Computed values

formula; method; VBO (BaTiO3 relative to ZnGeAs2) [eV]; CBO (BaTiO3 relative to ZnGeAs2) [eV]
rhombohedral BaTiO3(11-20) on tetragonal ZnGeAs2(110); r2SCAN+rVV10 with HSE06 band edges; -3.70; -1.05